Simulation summary

| formula | case | functional | remark | result |
|---|---|---|---|---|
| wz-CoO(0001) with 5.7 bridging OH nm⁻², as a model of the native oxide on cobalt | reaction Si(nPr)(OMe)3 → Si(nPr)(OMe)2* + OMe* (Si(nPr)(OMe)3 = trimethoxy(propyl)silane), simulation cell cross-section 1.40 nm² | HSE06-D3(BJ)//r2SCAN+rVV10 | r2SCAN+rVV10 missed its lab check on barriers; a higher saddle may lie on the way; a lower path may exist; includes a rearrangement of the surface | activation energy Ea referenced to the adsorbed state 0.78 eV |
| pristine TiC(100) | reaction Hf(NMe2)4 → C8H23HfN4* + H* (by C-H scission; Hf(NMe2)4 = tetrakis(dimethylamido)hafnium) at a full inhibitor layer of butanethiol (bound by BuSH → C4H9S* + H*; 2.5 per nm²), less one molecule per cell,, simulation cell cross-section 1.21 nm² | optB88-vdW//r2SCAN+rVV10 | not checked against measurements; crowded by its periodic images | activation energy Ea referenced to the adsorbed state 1.99 eV |
| pristine TiN(100) | reaction Hf(OtBu)4 → Hf(OtBu)3* + OtBu* (Hf(OtBu)4 = tetrakis(tert-butoxo)hafnium), simulation cell cross-section 1.78 nm² | rev-vdW-DF2//r2SCAN+rVV10 | r2SCAN+rVV10 missed its lab check on barriers; crowded by its periodic images | activation energy Ea referenced to the adsorbed state 1.73 eV; transition-state level, with the zero of energy at the separated reactants -1.19 eV |
| amorphous WO3 with 4.1 OH per nm² (a model of tungsten's native oxide) | reaction O-H* + Mo(PhEt)2 → O-Mo(PhEt)(PhEt·H)* (Mo(PhEt)2 = bis(ethylbenzene)molybdenum), 1.46 nm² cell | optB88-vdW//r2SCAN+rVV10 | r2SCAN+rVV10 missed its lab check on barriers; a lower path may exist; a spin crossing wasn't calculated; an electron probably moves on adsorption; one patch of a glass that a learned potential made; the adsorbed molecule is an ion; the path was followed in a higher electronic state | activation energy Ea referenced to the adsorbed state 1.02 eV |
| clean tungsten (110) surface | reaction [C4H10O3P]H* + MoF6 → [C4H10O3P]MoF5* + HF at a full inhibitor layer of butylphosphonic acid (bound by BuPO3H2 → PC4H10O3* + ½ H2; 5.4 per nm²), simulation cell cross-section 1.48 nm² | optB88-vdW//r2SCAN+rVV10 | not checked against measurements; an unconfirmed saddle; its electronic state is in doubt; the adsorbed precursor is ionized, so this holds only at about one per cell | activation energy Ea referenced to the adsorbed state 1.17 eV |
| Ge(100)-(2×1):H with one H per dimer atom | reaction Ge-H* + Si2H6 → Ge-SiH2(SiH3)* + H2, simulation cell cross-section 1.28 nm² | rev-vdW-DF2//r2SCAN+rVV10 | r2SCAN+rVV10 missed its lab check on barriers; other bonds change too | activation energy Ea referenced to the adsorbed state 1.51 eV; transition-state level, with the zero of energy at the separated reactants 1.17 eV |
| Si(100)-(2×1), with one H on each dimer atom | reaction MoO2(acac)2 → MoC10H14O5* + O* (MoO2(acac)2 = bis(acetylacetonato)dioxomolybdenum), 2.36 nm² cell | r2SCAN+rVV10 | this method missed its lab check on barriers | activation energy Ea referenced to the adsorbed state 0.61 eV; transition-state level, with the zero of energy at the separated reactants -0.17 eV |
| bare C54 TiSi2(001) surface | reaction C4H9S* + H2 → BuSH + H* at a full inhibitor layer of butanethiol (bound by BuSH → C4H9S* + H*; 5.1 per nm²), simulation cell cross-section 1.57 nm² | rev-vdW-DF2//r2SCAN+rVV10 | r2SCAN+rVV10 missed its lab check on layers' densities and losses; a higher saddle may lie on the way; the slab has a lower form | activation energy Ea referenced to the adsorbed state 0.80 eV; transition-state level, with the zero of energy at the separated reactants 0.76 eV |
| clean ruthenium (0001) surface | reaction C8H18O3P* + H2O → OctPO3H2 + OH* at a full inhibitor layer of octylphosphonic acid (bound by OctPO3H2 → PC8H18O3* + ½ H2; 5.7 per nm²), simulation cell cross-section 1.57 nm² | optB88-vdW//r2SCAN+rVV10 | r2SCAN+rVV10 missed its lab check on layers' densities and losses; a higher saddle may lie on the way; includes a rearrangement of the surface; other bonds change too | activation energy Ea referenced to the adsorbed state 3.28 eV |
| bare Cu(111) | reaction Mo(PhEt)2 → MoC8H10* + C8H10* (Mo(PhEt)2 = bis(ethylbenzene)molybdenum), 1.48 nm² cell | r2SCAN+rVV10 | this method missed its lab check on barriers; crowded by its periodic images; the adsorbed molecule is an ion; the path was followed in a higher electronic state; the saddle may be that of another motion | activation energy Ea referenced to the adsorbed state 1.45 eV |
| Cu2O(100) with 5.6 bridging OH per nm² (a model of copper's native oxide) | reaction C2H5O* + H2O → EtOH + OH* at a full inhibitor layer of ethanol (bound by EtOH + OH* → C2H5O* + H2O; 5.6 per nm²), 1.43 nm² cell | rev-vdW-DF2//r2SCAN+rVV10 | r2SCAN+rVV10 missed its lab check on layers' densities and losses | activation energy Ea referenced to the adsorbed state 0.82 eV; transition-state level, with the zero of energy at the separated reactants 0.73 eV; ΔE, separated reactants → separated products 0.16 eV |
| SiO2(101) in the α-cristobalite phase functionalized with Si-H groups at 4.9 nm⁻² | reaction Ru(PhEt)(Et-chd) → RuC16H22(H)* (in which its Ru-C bond parts, with what it took from the surface in brackets; Ru(PhEt)(Et-chd) = (1-ethyl-1,4-cyclohexadiene)(ethylbenzene)ruthenium), simulation cell cross-section 1.63 nm² | ωB97M-V//r2SCAN+rVV10 | r2SCAN+rVV10 missed its lab check on barriers; a lower path may exist | activation energy Ea referenced to the adsorbed state 1.88 eV; transition-state level, with the zero of energy at the separated reactants 1.12 eV |
| amorphous HfO2 with 6.7 × 10¹⁴ F atoms/cm² | reaction HfCl4 → HfCl3* + Cl*, simulation cell cross-section 1.19 nm² | optB88-vdW//r2SCAN+rVV10 | r2SCAN+rVV10 missed its lab check on barriers; a lower path may exist; an unconfirmed saddle; includes a rearrangement of the surface; one patch of a glass that a learned potential made; the saddle may be that of another motion; the slab has a lower form | activation energy Ea referenced to the adsorbed state 0.47 eV |
| a-MoO3 with 4.1 OH/nm² (Mo native oxide model) | reaction Mo(C6H6)2 → Mo(C6H6)* + C6H6, simulation cell cross-section 1.46 nm² | HSE06-D3(BJ)//r2SCAN+rVV10 | r2SCAN+rVV10 missed its lab check on barriers; a higher saddle may lie on the way; a lower path may exist; from a constrained structure, not a true saddle; its electronic state is in doubt; one patch of a glass that a learned potential made; other bonds change too; the path was followed in a higher electronic state | activation energy Ea referenced to the adsorbed state 1.32 eV |
| clean cobalt (0001) surface | reaction CoCp2 → Co(C5H5)* + C5H5* (CoCp2 = bis(cyclopentadienyl)cobalt) at a full inhibitor layer of acetic acid (bound by AcOH → C2H3O2* + ½ H2; 6.8 per nm²), simulation cell cross-section 1.47 nm² | rev-vdW-DF2//r2SCAN+rVV10 | not checked against measurements; a structure isn't fully relaxed; a surface atom is drawn up, over an unknown barrier; from a constrained structure, not a true saddle; its electronic state is in doubt | activation energy Ea referenced to the adsorbed state 4.50 eV |
| bare NiSi(010) surface, indexed in Pnma with b as the shortest axis | reaction MoCl5 → MoCl4* + Cl* at a full inhibitor layer of butanethiol (bound by BuSH → C4H9S* + H*; 4.4 per nm²), simulation cell cross-section 1.13 nm² | rev-vdW-DF2//r2SCAN+rVV10 | not checked against measurements; the adsorbed precursor is ionized, so this holds only at about one per cell; the slab has a lower form | activation energy Ea referenced to the adsorbed state 1.66 eV |
| clean molybdenum (110) surface | reaction C8H20NSi* → CH2* + C7H18NSi* at a full inhibitor layer of butyl(dimethylamino)dimethylsilane (bound by SiMe2(nBu)(NMe2) → SiC8H20N* + ½ H2; 2.0 per nm²), simulation cell cross-section 1.54 nm² | optB88-vdW//r2SCAN+rVV10 | r2SCAN+rVV10 missed its lab check on layers' densities and losses; an unconfirmed saddle | Ea 0.36 eV |
| bare c-TaN(100) (distorted) | reaction Hf(OiPr)4 → C12H27HfO4* + H* (by C-H scission, on the surface's metal atoms; Hf(OiPr)4 = tetraisopropoxohafnium), simulation cell cross-section 1.54 nm² | optB88-vdW//r2SCAN+rVV10 | r2SCAN+rVV10 missed its lab check on barriers; a structure isn't fully relaxed; its electronic state is in doubt; the ideal slab's distortion is peculiar to this cell | activation energy Ea referenced to the adsorbed state 1.22 eV; transition-state level, with the zero of energy at the separated reactants -3.28 eV |
| amorphous Si3N4 with 4.3 NH2 and 4.3 NH per nm², carrying the product of N-H* + MoO2(acac)2 → N-MoO2(acac)* + Hacac | reaction MoO2(acac)* + H2 → MoHO(OH)(acac)*, simulation cell cross-section 2.33 nm² | r2SCAN+rVV10 | not checked against measurements; its edge-sharing tetrahedra may be unusually reactive; one patch of a glass that a learned potential made; the precursor's own reaction is doubtful; the reference surface relaxed to a lower form; the slab has a lower form | activation energy Ea referenced to the adsorbed state 1.43 eV; transition-state level, with the zero of energy at the separated reactants 1.37 eV; E(adsorbed products) − E(separated reactants) 0.45 eV |
| Mo(C6H6)2-dosed a-Ta2O5, 4.7 OH/nm², i.e. O-H* + Mo(C6H6)2 → O-Mo(C6H6)(C6H6·H)* | reaction Mo(C6H6)(C6H6·H)* + H2 → Mo(C6H6·H)(H2)* + C6H6 (with the co-reactant's H-H bond parted), simulation cell cross-section 1.27 nm² | optB88-vdW//r2SCAN+rVV10 | not checked against measurements; a lower path may exist; from a constrained structure, not a true saddle; one patch of a glass that a learned potential made; the slab has a lower form | activation energy Ea referenced to the adsorbed state 1.01 eV; transition-state level, with the zero of energy at the separated reactants 0.91 eV |
| hydroxylated hexagonal La2O3(0001), with 10.0 OH per nm² | reaction O-H* + HfCp(NMe2)3 → O-Hf(NMe2)3* + CpH (HfCp(NMe2)3 = (cyclopentadienyl)tris(dimethylamido)hafnium), 1.20 nm² cell | HSE06-D3(BJ)//r2SCAN+rVV10 | r2SCAN+rVV10 missed its lab check on barriers; a lower path may exist; includes a rearrangement of the surface; other bonds change too; the slab has a lower form; the surface has many forms, and lower ones may exist | activation energy Ea referenced to the adsorbed state 0.72 eV |
| Ru(chd)(CO)3-dosed a-Al2O3, 7.2 OH/nm², i.e. Ru(chd)(CO)3 → Ru(chd)(CO)2* + CO | reaction Ru(chd)(CO)2* + H2 → RuH(CO)2(chd·H)* (and then RuC8H10O2 leaves to the gas), simulation cell cross-section 1.11 nm² | rev-vdW-DF2//r2SCAN+rVV10 | not checked against measurements; one patch of a glass that a learned potential made; the saddle covers only part of the step; the saddle may be that of another motion; the slab has a lower form | activation energy Ea referenced to the adsorbed state 0.75 eV; transition-state level, with the zero of energy at the separated reactants 0.65 eV |
| clean rhodium (111) surface | reaction [C4H9S]* + MoCl5 → Cl* + [C4H9S]MoCl4 at a full inhibitor layer of butanethiol (bound by BuSH → C4H9S* + ½ H2; 7.0 per nm²), simulation cell cross-section 0.99 nm² | r2SCAN+rVV10 | not checked against measurements; a surface atom is drawn up, over an unknown barrier; an inhibitor lifts off the surface, over an unknown barrier; from a constrained structure, not a true saddle; r2SCAN+rVV10's magnetism here may be an artefact; the adsorbed precursor is ionized, so this holds only at about one per cell | activation energy Ea referenced to the adsorbed state 3.96 eV |
| bare Ir(111) | reaction Hf(NMe2)4 → C8H23HfN4* + H* (by C-H scission; Hf(NMe2)4 = tetrakis(dimethylamido)hafnium), 1.02 nm² cell | r2SCAN+rVV10 | this method missed its lab check on barriers; crowded by its periodic images | activation energy Ea referenced to the adsorbed state 0.63 eV; transition-state level, with the zero of energy at the separated reactants -3.48 eV |